Crystal & Space group & Case & Method & Remark & Result \\
\hline
MnAuZn$_{2}$ & P4/mmm & (110) face, slab thickness = 5.9 Å & LDA & - & average DOS within approximately ±0.2 eV of the Fermi level 0.631 states/eV per atom; degree of spin polarisation around E$_{F}$ -23.86 %; largest on-site spin moment 3.479 μ_B \\
Ir$_{4}$Pt & I4/m & (110) face, slab thickness = 12.9 Å & LDA & - & average DOS within approximately ±0.2 eV of the Fermi level 1.143 states/eV per atom \\
Ta$_{2}$WS$_{6}$ & Cm & freestanding sheet, 2 monolayers & LDA & - & average DOS within approximately ±0.2 eV of the Fermi level 0.546 states/eV per atom \\
CaPd$_{2}$Ge$_{2}$ & I4/mmm & (100) face, slab thickness = 4.3 Å & LDA & - & average DOS within approximately ±0.2 eV of the Fermi level 0.725 states/eV per atom \\
PdBiSb & P$\bar{1}$ & (100) face, slab thickness = 8.0 Å & LDA & - & average DOS within approximately ±0.2 eV of the Fermi level 0.512 states/eV per atom \\
LiCoAs & P4/nmm & (100) face, slab thickness = 3.8 Å & PBE & - & average DOS within approximately ±0.2 eV of the Fermi level 0.766 states/eV per atom; degree of spin polarisation around E$_{F}$ -56.28 %; largest on-site spin moment 0.759 μ_B \\
fluorite-type cobalt disilicide & Fm$\bar{3}$m & (111) face, slab thickness = 9.2 Å & AM05 & - & average DOS within approximately ±0.2 eV of the Fermi level 0.655 states/eV per atom \\
VSnO$_{4}$ & Cmmm & - & PW91 & - & average DOS within approximately ±0.2 eV of the Fermi level 0.201 states/eV per atom; degree of spin polarisation around E$_{F}$ 100 %; largest on-site spin moment 1.004 μ_B \\
NaY$_{2}$ScS$_{4}$ & C2/m & - & PBE & - & average DOS within approximately ±0.2 eV of the Fermi level 0.354 states/eV per atom \\
TaNbC$_{2}$ & P4/mmm & - & PBE+SOC & - & average DOS within approximately ±0.2 eV of the Fermi level 0.338 states/eV per atom; mean magnitude of the group velocity on the Fermi surface 8.529 10⁵ m/s \\
Heusler Ni$_{2}$MnSn & - & - & r2SCAN & - & average DOS within approximately ±0.2 eV of the Fermi level 0.501 states/eV per atom; mean magnitude of the group velocity on the Fermi surface 5.797 10⁵ m/s; degree of spin polarisation around E$_{F}$ -22.09 %; largest on-site spin moment 3.840 μ_B \\
HfZrSe$_{2}$Te$_{2}$ & P2/m & freestanding sheet, 2 monolayers & r2SCAN+D3(BJ) & - & average DOS within approximately ±0.2 eV of the Fermi level 0.093 states/eV per atom \\
La2BiO2 & I4/mmm & (101) surface, 3.9 Å film & PBE & - & average DOS within approximately ±0.2 eV of the Fermi level 0.465 states/eV per atom \\
AgCd & P-6m2 & (11-20) surface, 7.5 Å film & PBE & doubtful & average DOS within approximately ±0.2 eV of the Fermi level 0.429 states/eV per atom \\
LiFeP & P4/nmm & (100) face, slab thickness = 3.7 Å & WC & doubtful & average DOS within approximately ±0.2 eV of the Fermi level 0.949 states/eV per atom \\
zirconium(III) nitride & P6$_{3}$/mmc & - & rev-vdW-DF2 & - & average DOS within approximately ±0.2 eV of the Fermi level 0.365 states/eV per atom; mean magnitude of the group velocity on the Fermi surface 4.618 10⁵ m/s \\
Fe$_{2}$PtNi & Pmmm & - & PBE & - & average DOS within approximately ±0.2 eV of the Fermi level 0.596 states/eV per atom; mean magnitude of the group velocity on the Fermi surface 4.353 10⁵ m/s; degree of spin polarisation around E$_{F}$ -47.05 %; largest on-site spin moment 2.726 μ_B \\
RuNi & R$\bar{3}$m & (10$\bar{1}$0) face, slab thickness = 4.5 Å & r2SCAN & - & average DOS within approximately ±0.2 eV of the Fermi level 1.792 states/eV per atom \\
TaNbAl6 & C2/m & (010) surface, 5.7 Å film & PBEsol & - & average DOS within approximately ±0.2 eV of the Fermi level 0.690 states/eV per atom \\
indium monoantimonide & Pmmn & - & PBE & - & average DOS within approximately ±0.2 eV of the Fermi level 0.423 states/eV per atom; mean magnitude of the group velocity on the Fermi surface 11.20 10⁵ m/s \\
Ti$_{2}$Mo$_{2}$CN & I$\bar{4}$m2 & - & r2SCAN & - & average DOS within approximately ±0.2 eV of the Fermi level 0.801 states/eV per atom \\
Ta & Im-3m & - & r2SCAN & - & average DOS within approximately ±0.2 eV of the Fermi level 1.231 states/eV per atom; mean magnitude of the group velocity on the Fermi surface 6.322 10⁵ m/s \\
Hf$_{2}$Zr$_{3}$C$_{2}$N$_{3}$ & Immm & - & PBE & - & average DOS within approximately ±0.2 eV of the Fermi level 0.247 states/eV per atom \\
C49 HfSi2 & Cmcm & - & WC & - & average DOS within approximately ±0.2 eV of the Fermi level 0.224 states/eV per atom \\